Simulation summary

## grain boundary diffusion of Hf along the Σ5 (210)[001] symmetric tilt grain boundary in fcc Ir
DFT (r2SCAN) results
remark: this method missed its lab check; may depend on the cell's width
migration energy of the Hf interstitial or interstitialcy along [1-20]: 3.01 eV